First-principles data

We ran DFT-PBEsol on the (11-20) surface plane of CsYMnBr6 (P312) (t_film = 7.0 Å) and found that its specific surface energy is 0.10 J m⁻². We ran r²SCAN+SOC on the (10-10) surface plane of SrAu2In (P63/mmc) (t_film = 8.3 Å) (remark: doubtful: it includes the strain energy of another functional's geometry) and found that its specific surface energy is 0.90 J m⁻². We ran SOGGA on the (110) surface of Ca4YIn5 (P4/mmm) (10.7 Å film) (remark: doubtful: it includes the strain energy of another functional's geometry) and found that its specific surface energy is 0.83 J m⁻². We ran DFT-HSE06 on the (001) surface plane of LaCrF6 (Fm-3m) (t_film = 4.2 Å) and found that its specific surface energy is 0.67 J m⁻². We ran DFT-r2SCAN on the (001) surface plane of WPd12 (Im-3) (t_film = 3.7 Å) and found that its specific surface energy is 1.86 J m⁻². We ran DFT-PBEsol on the (11-20) surface plane of VFeSb (P63/mmc) (t_film = 8.7 Å) (remark: doubtful) and found that its specific surface energy is 1.17 J m⁻². When the (001) surface plane of spodumene (LiAlSi2O6) (t_film = 4.9 Å) is calculated with r²SCAN+D3(BJ), the specific surface energy is 1.81 J m⁻². We ran DFT-HSE06 on the (110) surface plane of Hf2RuZn (P4/mmm) (t_film = 13.6 Å) (remark: doubtful: it includes the strain energy of another functional's geometry) and found that its specific surface energy is 1.96 J m⁻². When the (11-20) surface plane of potassium hexafluoroplatinate(V) (R-3m) (t_film = 11.4 Å) is calculated with DFT-HSE06 (remark: doubtful: it includes the strain energy of another functional's geometry), the specific surface energy is -0.01 J m⁻². We ran r²SCAN+D3(BJ) on the (001) surface of NbVB (I4/mmm) (13.0 Å film) and found that its specific surface energy is 3.71 J m⁻². When the (11-20) surface plane of Zr3C2 (R-3m) (t_film = 9.9 Å) is calculated with DFT-PBEsol, the specific surface energy is 2.76 J m⁻². We ran DFT-PBEsol on the (001) surface plane of Co4Ni (C2/m) (t_film = 10.5 Å) and found that its specific surface energy is 3.10 J m⁻². We ran DFT-PBEsol on the (0001) surface plane of scandium sesquitelluride (R-3c) (t_film = 6.6 Å) and found that its specific surface energy is 0.79 J m⁻². We ran DFT-PBEsol on the (10-10) surface of La3Au2Ag3 (P-62m) (6.4 Å film) and found that its specific surface energy is 1.17 J m⁻². When the (0001) surface of Ca3Sn (P63/mmc) (11.1 Å film) is calculated with DFT-HSE06 (remark: doubtful: it includes the strain energy of another functional's geometry), the specific surface energy is 0.69 J m⁻². When the (001) surface of Sc2ZrN3 (Immm) (4.8 Å film) is calculated with MS-B86bl (remark: doubtful: it includes the strain energy of another functional's geometry), the specific surface energy is 2.72 J m⁻².